Simulation summary

Pt2Ag3 in I4/mmm, on the lattice of Pt2Pd3; r2SCAN; K_0 244 GPa
CsRbCu₄Cl₄I₂ in Pm, monoclinic; r2SCAN; m_e* 0.41 mₑ
Sc2HfPd in P4/mmm; MACE-MPA-0 (machine-learned potential); minimum optical phonon frequency ω_min at the Γ point (imaginary modes negative) 86.90 cm⁻¹
CoNiSn in P-62m, hexagonal; MACE-MPA-0 (machine-learned potential); Hill-averaged shear modulus G_H 37.86 GPa; E_VRH 104.2 GPa; C11 203.5 GPa; C12 145.2 GPa; C13 102.6 GPa; C33 171.6 GPa
LiAgGe₂ in P-6m2, hexagonal; optPBE-vdW (remark: without LO-TO splitting); highest phonon wavenumber at q = 0 (without LO–TO splitting) 373 cm⁻¹
Ag₅Ni₄ in I4/mmm, tetragonal; PET-OMat-S (machine-learned potential); cell volume per atom 14.6 A^3/atom
CoPt₂Pd in P4/mmm, tetragonal; PBEsol; cell volume per atom 13.8 A^3/atom
W₃VCrN₅ in R3m, rhombohedral, at 3 GPa; PBEsol (remark: not the ground state); unit cell dimension a 2.832 Å; cell length c 40.33 Å; crystal density 12.88 g/cm3; mean NN distance 2.088 Å; shortest V–neighbor distance in the first coordination shell 2.043 Å; maximum first-shell V–neighbour separation r_max 2.061 Å
FeIr₄In₃ in P4/mmm, tetragonal; PBEsol+DMFT; theoretical band gap 0.00 eV
Zr₃Ni₄ in I4/mmm, tetragonal; PBEsol; formation energy -0.31 eV atom⁻¹
Mn₂NiPdAl₄ in Pmmm, orthorhombic; PBEsol; maximum first-shell Mn–neighbour separation r_max 3.204 Å
TaVSi₃C₅ in P3m1, trigonal; MVS; average DOS within approximately ±0.2 eV of the Fermi level 0.300 states/eV per atom
Sc2Pt9Ga in P4/mmm; HISS; cell volume per atom 15.2 A^3/atom
NiSn₄ in P3₁21, trigonal; r²SCAN+rVV10; cell volume per atom 22.5 A^3/atom
C15H10O2 in P-1; r²SCAN+D3(BJ); formation energy -0.19 eV atom⁻¹
MnSe in P-3m1, trigonal, -2% biaxial strain in the (0001) plane; rev-vdW-DF2; absorption edge at α = 10 μm⁻¹ 1.204 eV; reflectance R at λ = 589 nm 34.21 %; n at 589 nm 3.314; optical extinction coefficient at a wavelength of 589 nm 1.240; n at 193 nm 1.724; optical extinction coefficient at a wavelength of 193 nm 1.517; vs measured: unstrained MnSe (Fm-3m): refractive index = 3.12 (at 589 nm)
ZrTi₂N₃ in I4/mmm, tetragonal; HSE06; average DOS within approximately ±0.2 eV of the Fermi level 0.285 states/eV per atom
MgMn₃SSe₃ in P3m1, trigonal, on the lattice of MgZn3SSe3; WC; average DOS within approximately ±0.2 eV of the Fermi level 0.438 states/eV per atom; spin polarization near E_F -48.39 %; largest local spin magnetic moment μ_spin 4.133 μ_B
TaMoN in P4/nmm, +2% uniaxial strain along [001]; rSCAN; average DOS within approximately ±0.2 eV of the Fermi level 0.249 states/eV per atom; E_strain 6.220 meV per atom; axial stress under uniaxial loading (tensile positive) 8.087 GPa
YPt₂B₂ in Fddd, orthorhombic; PBEsol; average DOS within approximately ±0.2 eV of the Fermi level 0.401 states/eV per atom
Cu₂MgCl₄ in Ama2, orthorhombic; PBEsol0 (remark: doubtful: it includes the strain energy of another functional's geometry); total-energy difference E − E(ordered I-42m) 20.25 meV per atom
Sr₆CTeCl₆ in P4/mmm, tetragonal; r2SCAN; unit cell dimension a 6.073 Å; cell length c 11.97 Å; crystal density 3.302 g/cm3; mean NN distance 2.893 Å
C5H8F4N2O in C2/c, at 1.5 GPa; rVV10 (remark: without LO-TO splitting); highest phonon wavenumber at q = 0 (without LO–TO splitting) 3060 cm⁻¹
Mn₂Cu₃ in I4/mmm, tetragonal; PBEsol (remark: not the ground state); total magnetic moment per atom 1.47 μ_B/atom
Li₂Ta₂SeS₃ in P3m1, trigonal; r2SCAN; m_e* 0.50 mₑ
RbIrS2 in P-3m1; LDA; C13 45.17 GPa; C33 127.3 GPa; C44 35.54 GPa; ν_H 0.278; polycrystalline longitudinal sound velocity 4.529 km/s; S-wave velocity of the polycrystalline material 2.510 km/s
Nb₇Pb in I4/mmm, tetragonal; MACE-MPA-0 (machine-learned potential); C44 35.85 GPa; ν_H 0.400; polycrystalline longitudinal sound velocity 4.883 km/s; S-wave velocity of the polycrystalline material 1.995 km/s; Debye temperature (elastic) 252.9 K
TeBiCl in P3m1, trigonal; HSE06+D3; cell volume per atom 33.6 A^3/atom
BaYCu₂Pb₂ in P-3m1, trigonal; HSE03; theoretical band gap 0.00 eV
Ba₂CuO₂F in R-3m, rhombohedral; PBEsol (remark: without LO-TO splitting); highest phonon wavenumber at q = 0 (without LO–TO splitting) 643 cm⁻¹
MgZnSSe in Pm, monoclinic, +1.6% biaxial strain in the (001) plane; PET-MAD-S 1.6+D3(BJ) (machine-learned potential); cell volume per atom 22.8 A^3/atom
Mg₂Pt₉Ir in P4/mmm, tetragonal; PBEsol; minimum optical phonon frequency ω_min at the Γ point (imaginary modes negative) 57.56 cm⁻¹